{"compound": "CuAu-I ordered In₀.₅Ga₀.₅As", "system": "vacancy on the In sublattice next to As-site S, net charge -2 e, In/Ga ordering on alternate (001) planes, unlike the near-random real alloy", "method": "r2SCAN meta-GGA", "remark": "such values missed their lab check; one k-point can split like atoms by about 0.3 eV", "defect-induced change in the 3d binding energy of one arsenic atom 2.8 Å from the center of the defect (initial-state model, relative to the perfect crystal) [eV]": -0.91, "As 3d ΔBE (initial state, defective minus perfect crystal, 2-atom average at 3.0 Å from the defect center) [eV]": -0.92, "As 3d ΔBE (initial state, defective minus perfect crystal, 2-atom average at 4.1 Å from the defect center) [eV]": -0.36, "As 3d ΔBE (initial state, defective minus perfect crystal, 2-atom average at 5.1 Å from the defect center) [eV]": -0.24}
{"compound": "silanol-terminated SiO₂ (α-cristobalite, (101) face) with 4.9 single ≡Si–OH sites per nm²", "system": "surface O atom (bonded to Si, and to Bi of the adsorbate; 0.4 Å below the adsorbate-free surface's top heavy atom) beside the adsorbed product of the step O-BiCl2* + Sb(SiMe3)3 → O-BiCl(Sb(SiMe3)2)* + SiMe3Cl (earlier: BiCl3 binds at O-H and loses Cl as HCl), coverage 0.61 × 10¹⁴ cm⁻²", "method": "r2SCAN+rVV10", "remark": "the product may have lower forms", "oxygen–silicon bond length [Å]": 1.59, "r(O_surf–Bi_ads) [Å]": 2.07}
{"compound": "zinc-blende InP", "space_group": "No. 216", "system": "interstitial H atom next to a vacancy on the P sublattice, charge +1, spin 1/2, about Cs symmetry, nucleus: In with 3 P at 2.56 to 2.60 Å, with the most spin", "method": "DD-PBE0 on HSE06 geometries", "remark": "this charge is never the stable one", "∫(ρ↑ − ρ↓) dV over the atom's Voronoi cell [electrons]": 0.381}
{"compound": "oxygen diffusion toward the stepped Ru(101̄5) surface from below", "system": "14.8 O/nm² adlayer (15 per cell), initial state: weakest-bound atom at its most stable site up to 2.15 Å deep, final state: at its most stable surface site, others adsorbed throughout", "method": "BEEF-vdW + harmonic transition-state theory on rescaled rev-vdW-DF2 geometries and vibrations", "remark": "not checked against measurements; the highest saddle may be that of a move along the surface", "base-10 logarithm of the rate constant in s⁻¹ at 200 °C": 6.3, "base-10 logarithm of the rate constant in s⁻¹ at 300 °C": 7.5, "base-10 logarithm of the rate constant in s⁻¹ at 400 °C": 8.3}
{"compound": "unbroken Zn-O bond near the interface between amorphous Al₂O₃ and ZnO(112̄0)", "system": "0.1 Å into the ZnO from interface 1, total charge 0, reaction: Zn-O + H2 → Zn-H + H-O", "method": "RPBE", "remark": "one path at one site in one model; not checked against measurements", "transition-state energy relative to the isolated neutral site and gas-phase H₂ [eV]": 2.89, "final-state energy on the reaction path, measured from the unreacted neutral site and isolated H₂ [eV]": 2.45}
{"compound": "NH₂/NH-terminated β-Si₃N₄(0001) with 6.0 NH₂ nm⁻² and 6.0 NH nm⁻²", "system": "C atom (in a molecule with no bond to the surface; bonded to 3 H and C) of intact adsorbed BuOH, coverage 0.67 × 10¹⁴ cm⁻²", "method": "r2SCAN ΔSCF on r2SCAN+rVV10 geometries", "remark": "its lab check passed, but had no case like this", "BE(C 1s) relative to E_vac of the surface prior to adsorption (single-line experimental calibration) [eV]": 289.20}
{"compound": "sphalerite (ZnS)", "system": "interstitial H atom, charge -1, atom: Zn with 1 H at 1.78 Å, 4 S at 2.35 to 2.67 Å and 1 Zn at 2.99 Å, 1.8 Å from the defect", "method": "r2SCAN ΔSCF", "remark": "such values missed their lab check, which had only other elements", "change in zinc 2p binding energy from its perfect-crystal value [eV]": -0.85, "initial-state term of ΔEB(Zn 2p) (defective minus perfect crystal) [eV]": -0.87, "final-state contribution to the Zn 2p core-level shift relative to the perfect crystal [eV]": 0.02}
{"compound": "silicon on the carbon site near the interface of nitrided SiO₂ on 4H-SiC(112̄0)", "system": "on the 4H-SiC side, 6.8 Å from interface 2, site with 4 Si nearest neighbors", "method": "HSE06 hybrid DFT", "remark": "one site in one model; this method missed its lab check", "isotropic Si-29 hyperfine coupling constant of the atom with the largest spin density, charge state +1 [MHz]": -3.1}
{"compound": "ordered Mg₀.₂₅Zn₀.₇₅Se", "space_group": "No. 215", "system": "Mg-site W, ordered alloy", "method": "r2SCAN meta-GGA", "W–Se nearest-neighbour bond length for charge +3 [Å]": 2.38, "Δr(W) from the lattice site, q = +3 [Å]": 0.02, "W–Se nearest-neighbour bond length for charge +2 [Å]": 2.44, "Δr(W) from the lattice site, q = +2 [Å]": 0.01}
{"compound": "Ta₂N", "space_group": "No. 164", "system": "self-supporting film (orientation (101̄0), thickness 0.71 nm), 8-layer slab, Ta-terminated on both sides, outermost Ta–Ta interlayer spacing 0.89 Å before relaxation, transport along [12̄10] at 300 K", "method": "r2SCAN meta-GGA", "remark": "not checked against measurements; magnetic here, unlike the bulk, perhaps spuriously; functionals differ widely on its moments", "G_ball/W (ΔEF = -0.2 eV) [G₀/nm]": 6.93, "G_ball/W (ΔEF = -0.1 eV) [G₀/nm]": 6.02, "G_ball/W (ΔEF = +0.1 eV) [G₀/nm]": 6.81, "G_ball/W (ΔEF = +0.2 eV) [G₀/nm]": 7.47}
{"compound": "m-HfO₂(1̄11) fluorinated to 18.3 F atoms/nm²", "system": "one impact of a neutral 25 eV Ar atom, incident at 75° from the normal, on a line that passes 0.66 Å from F 1.8 Å above the top and 1.29 Å from F 1.0 Å above the top, slab at 0 K", "method": "r2SCAN molecular dynamics", "remark": "one trajectory, not a mean", "kinetic energy of all atoms neither sputtered nor reflected at the end of the run (240 fs) [eV]": 3.79, "ΔPE at the last time step (240 fs) [eV]": 4.64, "energy dissipated by the damping representing the surrounding solid by the end of the 240 fs run [eV]": 1.80}
{"compound": "OH-terminated α-Al₂O₃(0001) with 15.3 bridging OH nm⁻²", "system": "band of the bend of OH bonded to two Al (the 3rd highest in wavenumber of 3 such; one mode per cell) at the reacting site before the step O-H* + SiPh(OMe)3 → O-SiPh(OMe)2* + MeOH, 1.4 nm² supercell", "method": "r2SCAN+rVV10", "remark": "such values missed their lab check in r2SCAN+rVV10; less sure, as it couples to atoms that were held", "harmonic frequency ω [cm-1]": 764, "harmonic frequency of the deuterated isotopologue (D replacing H) [cm-1]": 607}
{"compound": "amorphous GaZnO_x (Ga/Zn = 1/1)", "system": "O atom (bonded to 1 Ga and 2 Zn; 2.41 Å from the defect) at an O vacancy with one H 2.4 Å away (charge -1; as H on metal; the missing O was bonded to 1 Ga and 2 Zn; the metals nearest to the vacant site are Ga at 1.4 Å, Zn at 1.6 Å, Zn at 1.7 Å, Ga at 3.3 Å and Ga at 3.4 Å)", "method": "r2SCAN meta-GGA", "remark": "not checked against measurements; a learned potential made the glass; metals trap two of the electrons; without the cell's charged background, about 0.2 eV higher per unit of positive charge; with the core hole its sign may differ", "O 1s BE shift (initial state only) vs. mean O BE of the defect-free film [eV]": -0.41, "change in the atom's initial-state O 1s binding energy on introducing the defect [eV]": -0.39}
{"compound": "TiSi₂(001) (Strukturbericht C54, clean surface)", "system": "F atom (bonded to C; one of 7 alike) of intact adsorbed octafluorocyclobutane, coverage 0.64 × 10¹⁴ cm⁻²", "method": "r2SCAN on r2SCAN+rVV10 geometries", "remark": "the thin slab distorts; the surface is metastable, as it has a lower form; at best metastable, as a reacted form is lower; a charge-transfer final state, so the main line may lie higher", "final-state Bader charge of F, including the core-hole charge [e]": 0.00, "screening electrons gained by the adsorbate with the core hole (Bader count, which overstates charge transfer)": 0.87}
{"compound": "O migration toward the interior of CoSi₂ at its Co/Si-terminated (110) facet", "system": "1.2 O/nm², most stable site at depth ≤ 2.15 Å → most stable site at 2.15–4.3 Å depth", "method": "BEEF-vdW on rescaled rev-vdW-DF2 geometries", "remark": "not checked against measurements; not the effective barrier, as the route passes a lower minimum that would trap the atom", "energy of the saddle point relative to the starting site, without zero-point energy [eV]": 0.58}
{"compound": "bare Mo(110)", "system": "C atom (bonded to 3 H and C, and to Mo of the surface) of intact adsorbed Ta(NtBu)(NEt2)3, coverage 0.65 per nm²", "method": "PBEsol ΔSCF on r2SCAN+rVV10 geometries", "remark": "its lab check passed, but had no case like this", "EB(C 1s) (EF = 0, calibrated to one experimental line) [eV]": 284.57}
{"compound": "diamond cubic Si", "system": "interstitial Mn atom next to a substitutional Ga dopant, charge +1, spin 5/2, about C3v symmetry, nucleus: Mn with 1 Ga at 2.47 Å and 9 Si at 2.52 to 2.82 Å, part of the defect and with the most spin", "method": "r2SCAN on HSE06 geometries", "remark": "transition-metal guests' couplings missed their lab check; the orbital term is left out, and may be large", "isotropic part of the manganese-55 hyperfine interaction [MHz]": -46.1, "dipolar part T of the ⁵⁵Mn hyperfine interaction (A∥ = a_iso + 2T) [MHz]": -1.32}
{"compound": "ring-opening reaction of cyclo[CCCHCHCCHCHCH]* to adsorbed CHCHCCCHCHCCH over Rh(100)", "method": "rev-vdW-DF2", "remark": "not checked against measurements", "ΔrE for separately adsorbed species [eV]": -1.08}
{"compound": "3C-GaP", "system": "vacancy on the Ga sublattice next to P-site N, charge -1, spin 1, about C3v symmetry, nucleus: Ga with 4 P at 2.36 to 2.37 Å, 4.6 Å from the atom with the most spin, mean of 6 alike", "method": "r2SCAN on HSE06 geometries", "∫(ρ↑ − ρ↓) dV over the atom's Voronoi cell [electrons]": -0.001}
{"compound": "wurtzite AlN", "space_group": "P63mc", "system": "Ga on Al's site next to Si on Al's site, charge +1, atom: Si with 4 N at 1.77 to 1.78 Å, part of the defect", "method": "PBEsol ΔSCF on r2SCAN geometries", "remark": "such values missed their lab check; the frozen core may make Si's shifts 10 to 20% too large", "Si 2p BE shift referenced to the silicon-on-aluminum defect with charge +1 [eV]": -0.05}
{"compound": "amorphous In-Ga-Zn oxide (In:Ga:Zn = 2:3:1)", "system": "In atom (bonded to 5 O; 3.87 Å from the defect) at interstitial H (charge -1; as H on metal; nearest metals Zn at 1.6 Å, Ga at 1.7 Å, Ga at 3.2 Å, Ga at 3.5 Å and Zn at 3.6 Å)", "method": "r2SCAN meta-GGA", "remark": "not checked against measurements; a learned potential made the glass; usually not the lowest form at this charge; without the cell's charged background, about 0.2 eV higher per unit of positive charge; with the core hole its sign may differ", "In 1s BE shift (initial state only) vs. mean In BE of the defect-free film [eV]": -0.24, "change in the atom's initial-state In 1s binding energy on introducing the defect [eV]": 0.06}
{"compound": "tetragonal ZrO₂:Ge,Ce (P42/nmc, 6.25% Ge and 6.25% Ce relative to all cations)", "system": "unstressed, disorder represented by a single Zr₂₈Ge₂Ce₂O₆₄ quasirandom cell", "method": "HSE06 on r2SCAN+rVV10 geometries", "remark": "the same calculation in r2SCAN+rVV10 missed its lab check", "relative energy (polar Pca2_1 phase = 0) [meV per formula unit]": -46.5}
{"compound": "InGaZnO₄", "space_group": "No. 10", "system": "vacancy on the In sublattice next to Zn-site Mg, ordered cation arrangement, at the In site with 6 O nearest neighbours, mean distance 2.19 Å, net magnetization 1 μB in charge state 0 and 2 μB in charge state -1, metastable structure in charge state 0", "method": "HSE06 hybrid DFT", "remark": "the same atoms are lower as another defect; may be a broken-symmetry spin state; the pair isn't bound at some charges; depends on the cell's size; from an extrapolated curve; such values missed their lab check", "reorganisation energy λ for q = 0, starting at the q = -1 equilibrium geometry [eV]": 0.45, "SHR in charge state 0, from the geometry of charge state -1": 13}
{"compound": "gaseous Si(tBu)Cl3", "system": "name: (tert-butyl)trichlorosilane", "method": "G0W0@ωB97X-D3(BJ)//ωB97X-D3(BJ)", "binding energy of occupied level 13, counted from the highest, with levels of like energy grouped [eV]": 19.2}
{"compound": "V_O–S complex near the a-HfO₂/a-InGaZnO₄ interface", "system": "depth in a-HfO₂ = 5.7 Å, relative to interface 1", "method": "HSE06 hybrid DFT", "remark": "one site in one model; one charge is only metastable; the defect moves or rebonds away from this site; includes a wider rearrangement of the stack; its depth differs with its charge; this method missed its lab check", "Fermi level above the amorphous InGaZnO₄ VBM at which charge states +2 and +1 have equal formation energy [eV]": 3.64}
{"compound": "bare Co(0001)", "system": "Cl atom (in Cl4W; bonded to W, and to 2 Co of the surface; Cl-W 2.43 Å, Cl-surface Co 2.49 to 2.55 Å) of reacted WCl6 (split into Cl4W (on Co) and 2 × Cl (on Co)), coverage 1.19 per nm²", "method": "PBEsol ΔSCF on r2SCAN+rVV10 geometries", "remark": "its lab check passed, but had no case like this; other products may be lower", "EB(Cl 2p3/2) (EF = 0, calibrated to one experimental line) [eV]": 199.14}
{"compound": "gaseous GaHEt2", "system": "name: diethylhydridogallium", "method": "binary-encounter-Bethe (BEB) theory on G0W0 levels//ωB97X-D3(BJ)", "remark": "not checked against measurements", "electron energy at which the ionization cross section peaks [eV]": 72}
{"compound": "H-terminated 4H-SiC(0001) (one H per top Si atom) after adsorption of 4.1 HF per nm²", "system": "surface unit cell of 0.98 nm²", "method": "HSE06//r2SCAN+rVV10", "remark": "a rebuilt layer, which a real surface needn't reach; on the hexagonally stacked one of this polytype's two terraces; r2SCAN+rVV10 missed its lab check on level shifts", "vacuum level shift relative to the unmodified surface, referenced to the electrostatic potential deep in the slab [eV]": 0.68}
{"compound": "a single Cr adatom at a close-packed step of Ag(100)", "method": "transition-state theory on r2SCAN+rVV10", "remark": "this method missed its lab check on barriers", "on-terrace surface-diffusion hopping rate per path at 25 °C [s⁻¹]": 130000, "on-terrace surface-diffusion hopping rate per path at 100 °C [s⁻¹]": 4.1e+06, "on-terrace surface-diffusion hopping rate per path at 250 °C [s⁻¹]": 2e+08, "on-terrace surface-diffusion hopping rate per path at 400 °C [s⁻¹]": 1.7e+09}
{"compound": "reaction Hf(MeCp)(NH)* → Hf(NH)* + (MeCp)* on Hf/N-terminated HfN(100)", "method": "rev-vdW-DF2", "remark": "this method missed its lab check; close to its periodic image, so may depend on the cell's size", "reaction barrier measured from the adsorbed reactant [eV]": 1.84}
{"compound": "monoclinic Ga₂O₃", "system": "interstitial H atom next to Ga-site Zn, charge +1, spin 1/2, on the Ga site with 4 O at a mean 1.84 Å, about C1 symmetry, nucleus: O with 2 Ga at 1.91 to 2.04 Å and 1 Zn at 2.01 Å, with the most spin", "method": "DD-PBE0 on HSE06 geometries", "Fermi contact hyperfine coupling a_iso of ¹⁷O [MHz]": -68.9, "¹⁷O dipolar hyperfine coupling T (A∥ = a_iso + 2T) [MHz]": -117, "eQV_zz/h at the ¹⁷O nucleus [MHz]": -10.4, "∫(ρ↑ − ρ↓) dV over the atom's Voronoi cell [electrons]": 0.751}
{"compound": "bare TiN(100) surface", "system": "reaction Zr(NEtMe)4 → Zr(NEtMe)3* + NEtMe* (dissociative adsorption), surface cell area 1.16 nm²", "method": "RPBE//r2SCAN+rVV10", "remark": "r2SCAN+rVV10 missed its lab check on barriers; a higher saddle may lie on the way; crowded by its periodic images; the saddle covers only a later part of the step; the saddle covers only part of the step", "reverse activation energy [eV]": 0.70}